Simulation summary

rev-vdW-DF2 predicts that NH$_{2}$ on C$_{2}$H$_{5}$-precovered Ru(0001) (3.9 C$_{2}$H$_{5}$/nm²) (1.02 nm² cell) has a total net Bader charge summed over the adsorbate atoms of -0.35 e, a change in work function due to adsorption of -0.23 eV and a wavenumber of the stiffest harmonic adsorbate mode of 3380 cm^-1.
PBEsol ΔSCF on r2SCAN+rVV10 geometries gives a C atom (in C6H19AlN3; bonded to 3 H and N; one of 6 alike) of reacted Al(NMe2)3 (turned into C6H19AlN3 (with H from the slab, on Hf and O)) on OH-terminated amorphous HfO$_{2}$ (6.7 OH nm⁻²) (coverage 0.84 per nm²) (remark: its lab check passed, but had no case like this; one small patch, and a learned potential made the glass; other products may be lower) an E$_{B}$(C 1s) (adsorbate-free surface E$_{vac}$ = 0, calibrated to one experimental line) of 290.82 eV.
HSE predicts that the As–P complex (As$_\text{N}$–P$_\text{N}$) in GaN (gallium nitride) (charge +1, spin 1/2, about C1 symmetry, nucleus: P with 4 Ga at 2.23 to 2.28 Å, part of the defect, 3.0 Å from the atom with the most spin) (remark: the isotropic part lacks core polarization) has a ³¹P isotropic hyperfine interaction a$_{iso}$ of 174 MHz and a b(³¹P) (A∥ = a + 2b) of 106 MHz.
GGA-PBEsol predicts that cobalt-doped wurtzite ZnO (33.3% of cation sites) (stress-free, one quasi-random Zn32Co16O48 cell) (remark: not checked against measurements; an electronic state is unsure) has a cell parameter a of 3.214 Å and a lattice constant c of 5.203 Å.
HSE gives the Ga–Si complex (Ga$_\text{Si}$–Si$_\text{C}$) in 4H-silicon carbide in P6$_{3}$mc (4H polytype, charge 0, spin 1/2, on the hexagonal site of Si and the quasi-cubic site of C, about Cs symmetry, nucleus: C with 4 Si at 1.87 to 1.90 Å, 3.11 Å from the atom with the most spin, mean of 2 alike) a smallest-magnitude principal value of the ¹³C hyperfine tensor of 4.92 MHz, an intermediate-magnitude principal value of the ¹³C hyperfine tensor of 5.21 MHz, a ¹³C hyperfine tensor eigenvalue with the largest absolute value of 20.4 MHz and a core contribution to A$_{iso}$(¹³C) of -5.69 MHz.
r²SCAN gives C-substituted InAlP$_{2}$ (P-4m2, 12.5% of the In sublattice, dopant concentration 1.4×10²¹ cm⁻³) (ordered alloy, periodic array of neutral dopants, at the undoped r2SCAN lattice, site symmetry m, no spin-orbit coupling) (remark: not checked against measurements; another form is close in energy, and other methods may prefer it) a theoretical average energy of the spin-majority C p gap state, referenced to the valence-band maximum of 0.33 eV, a theoretical lower band edge of the majority-spin C p defect band within the gap, above E$_{V}$ of 0.16 eV, a theoretical upper edge of the majority-spin C p in-gap level relative to the VBM of 0.47 eV, an occupation of the in-gap majority-spin C p state of 100 % and a fraction of the majority-spin C p in-gap state localized on C of 29 %.
r2SCAN on HSE06 geometries gives a Mn substitutional on Ga in GaP (gallium phosphide) (charge 0, spin 2, about C3v symmetry, nucleus: Mn with 4 P at 2.40 to 2.42 Å, part of the defect and with the most spin) (remark: transition-metal guests' couplings missed their lab check; the orbital term is left out, and may be large) an isotropic part of the manganese-55 hyperfine interaction of -25.9 MHz and an A$_{aniso}$(⁵⁵Mn) (A∥ = A$_{iso}$ + 2A_aniso) of -8.28 MHz.
r2SCAN+rVV10 predicts that an O atom (bonded to O, and to Ge of the surface; one of 2 alike) of intact adsorbed O3 on bare Ge(100) p(2×2) surface with tilted dimers (coverage 0.78 per nm²) (remark: at best metastable, as a reacted form is lower) has a bond length d(O-O) of 1.45 Å, a r(O_ads–Ge_surf) of 1.86 Å and a Δz above the uppermost heavy atom of the adsorbate-free surface of 1.3 Å.
r2SCAN on HSE06 geometries predicts that the In–Sb complex (In$_\text{Sn}$–Sb$_\text{Sn}$) in rutile tin dioxide in P4$_{2}$/mnm (charge +1, spin 1/2, about Cs symmetry, nucleus: In with 6 O at 2.10 to 2.28 Å, part of the defect, 2.28 Å from the atom with the most spin) (remark: the isotropic part lacks core polarization) has a ¹¹⁵In isotropic hyperfine constant of -53.2 MHz and an axial hyperfine parameter b for indium-115 (with A∥ = a + 2b) of -1.75 MHz.
transition-state theory on PBEsol predicts that a single Co adatom on two layers of pseudomorphic Ru on Cu(111) (remark: not checked against measurements; the adatom is partly embedded, or the surface buckles under it; probably depends on the cell's size; the added element's arrangement is assumed) has a surface-diffusion hop rate per path, lowest-barrier direction, 25 °C of 0.014 s⁻¹, a surface-diffusion hop rate per path, lowest-barrier direction, 100 °C of 11 s⁻¹, a surface-diffusion hop rate per path, lowest-barrier direction, 250 °C of 21000 s⁻¹ and a surface-diffusion hop rate per path, lowest-barrier direction, 400 °C of 1.4e+06 s⁻¹.
PW6B95-D3(BJ)//ωB97X-D3(BJ) predicts that the gas-phase protolysis Pt(MeCp)(CH3)3 + HBr → Pt(CH$_{3}$)$_{3}$Br + MeCpH (MeCpH: 1-methylcyclopentadiene) (remark: the same calculation in ωB97M-V missed its lab check on transition metals' reaction enthalpies) has a ΔH$_{r}$(T = 298 K) of 25.2 kJ mol⁻¹.
optB88-vdW//rev-vdW-DF2 gives the surface reaction SiI$_{3}$OH* → SiI$_{3}$* + OH* on tetragonal MoSi$_{2}$(110) (Mo/Si termination) (remark: not checked against measurements) a reaction energy E$_{rxn}$, non-interacting separate adsorbates of 0.07 eV.
r²SCAN predicts that Hf$_{0.5}$Zr$_{0.5}$O$_{2}$ + 6.25 at.% Al (cation basis), orthorhombic Pbca, antipolar, with 1.56% of O sites empty to balance the dopant charge (clamped to the polar phase's (001) plane at +1% biaxial strain, in its own lowest orientation, one quasi-random Hf15Zr15Al2O63 cell) (remark: not checked against measurements) has an energy referenced to the polar Pca21 film of 6.3 meV per formula unit.
r2SCAN+rVV10//rev-vdW-DF2 predicts that the reaction 1/2 [Cu(iPr-amd)]2(g) + 2 Al(CH3)3(g) → CuAl(s) + Al(iPr-amd)(CH3)2(g) + 1/2 CH2CCH2(g) + 5/2 CH4(g) (iPr-amd: N,N'-diisopropylacetamidinate) (remark: this method missed its lab check, putting depositions too far uphill) has a ΔE$_{rxn}$ (electronic) of -3.01 eV, a ΔG$_{rxn}$ (200 °C, each gas at 1 bar) of -3.51 eV, a ΔG$_{rxn}$ (300 °C, each gas at 1 bar) of -3.62 eV and a ΔG$_{rxn}$ (400 °C, each gas at 1 bar) of -3.72 eV.
rev-vdW-DF2 gives Ti(CH3)Cl3 adsorbed on Al-terminated Al3Ti(110) precovered with 17.1 H per nm² (1.4 nm² cell) (remark: the search may have missed a lower arrangement of the layer) a total net Bader charge summed over the adsorbate atoms of -0.34 e, a change in work function due to adsorption of 0.31 eV and a wavenumber of the stiffest harmonic adsorbate mode of 3027 cm^-1.
HSE06 ΔSCF on r2SCAN+rVV10 geometries gives an N atom (in C2H7Cl2HfN2; bonded to N, 2 C and Hf) of the adsorbed product of the step O-HfCl3* + Me2NNH2 → O-HfCl2(NHNMe2)* + HCl (earlier: HfCl4 binds at O-H and loses Cl as HCl) on low-cristobalite SiO$_{2}$ (101) facet terminated by single silanols at 4.9/nm² (coverage 0.61 per nm²) (remark: not checked against measurements; the product may have lower forms) a core-level N 1s binding-energy shift (relative to N bonded to N and 2 C in gaseous Me2NNH2) of 0.45 eV.